* trigonal Zn3Ti2Se3S4 (P-3): r²SCAN magnetic moment 0.00 μB per atom
* rhombohedral Ba3AgSbO6 (R-3c): r²SCAN ΔE_f -2.28 eV atom⁻¹
* trigonal Sr3GdSn12O15N (P3): HSE calculated band gap 2.07 eV
* cubic Sc2PtIn (Fm-3m): r²SCAN atomic volume 19.8 Å³ per atom
* triclinic Sr5GdMg6O11N (P-1): r²SCAN (remark: the magnetic order is undecided) maximum magnetic moment on an individual atom 6.82 Bohr magnetons, magnetic polarization J 0.26 T, FM stabilisation energy against the most favourable competing order 0.0 meV per magnetic atom
* (100)-oriented monoclinic ZnBeSi2N4 surface (Pc): r²SCAN E_surf 2.31 J/m²
* rhombohedral Sc3Mo8N16 (R-3m): r²SCAN surface energy for the energetically favored orientation and termination 1.55 J/m², work function of the most stable termination of the lowest-energy surface 1.56 eV
* cubic Ag3AuTe2 (I4132): r2SCAN+rVV10 crystal density 9.25 g/cm3, ΔE vs. competing phases 2 meV atom⁻¹, cohesive energy E_c 3.13 eV atom⁻¹ [lab value: density = 9.1 g/cm³ (petzite)]
* triclinic BiSc4Ti3NbO16 (P-1): r²SCAN bulk modulus B_0 141 GPa
* tetragonal Rh2Pt4Si3 (I4/mmm): r²SCAN atomic volume 15.0 Å³ per atom
* rhombohedral CoPt2 (R-3m): r²SCAN bulk modulus B_0 231 GPa
* orthorhombic Zr3Co4Ge2Si2 (Immm): r²SCAN ΔE_f -0.72 eV atom⁻¹
* SnF3 (R-3): r²SCAN hole self-trapping energy 1.49 eV, self-trapped hole level depth 3.02 eV
* orthorhombic CsAg2I3 (Pnma): HSE calculated smallest direct band-gap energy E_g,dir 3.36 eV, calculated band gap including spin-orbit coupling 3.06 eV
* Sc2TiO5 (Cmcm): r2SCAN+rVV10 bulk modulus B_0 179 GPa
* trigonal RbLaSi2Te2O12 (P-3): r2SCAN+rVV10 atomic volume 13.6 Å³ per atom
* triclinic Mn35Sb2O40 (P-1): r2SCAN+U bulk modulus B_0 144 GPa
* (010)-oriented orthorhombic TiSe5 surface (Cmcm): r2SCAN+rVV10 E_surf 0.15 J/m²
* ScHf2Ti6N11 (C2/m): r²SCAN calculated band gap 0.00 eV
* C14 MgCo2 (P63/mmc): r²SCAN atomic volume 13.2 Å³ per atom
* tetragonal TiNiCu (I4mm): r²SCAN bulk modulus B_0 175 GPa
* Ni3ZnN (Pm-3m), (111) surface, no spin: r²SCAN E_vac − E_F 5.27 eV
* tetragonal CdSn4Te5 (I4/m): r2SCAN+rVV10 G 25 GPa, Young's modulus E 64 GPa
* trigonal Mg3Sn3Sb2I12 (P3m1), start: r²SCAN: G0W0 from r2SCAN minimum direct band gap E_g (G0W0 on r2SCAN) 1.63 eV, ΔE_g (direct minus fundamental, G0W0 from r²SCAN) 0.08 eV
* orthorhombic CaTbScO4 (Pnma): HSE (remark: 4f levels left out) calculated smallest direct band-gap energy E_g,dir 5.02 eV, calculated band gap including spin-orbit coupling 5.01 eV
* monoclinic GaCrMo2O8 (Cm): r2SCAN+U bulk modulus B_0 177 GPa
* rhombohedral RbCu4P2 (R-3m): r²SCAN atomic volume 17.2 Å³ per atom
* tetragonal Mn4CoPb2 (I4/mcm): r²SCAN atomic volume 18.9 Å³ per atom
* (01-12)-oriented rhombohedral magnesium dichromate surface (R-3m), non-spin-polarized: r²SCAN E_vac − E_VBM 8.26 eV
* monoclinic LSO (P21/c): r2SCAN+rVV10, with faces that a learned potential relaxed and DFT didn't E_f (5 nm NP, from slabs relaxed by MLIP, not DFT) -3.545 eV atom⁻¹
* orthorhombic RbLaGeO4 (Pnma): HSE calculated band gap 5.25 eV
* rhombohedral Y2BiScO6 (R-3): r²SCAN magnetic moment 0.00 μB per atom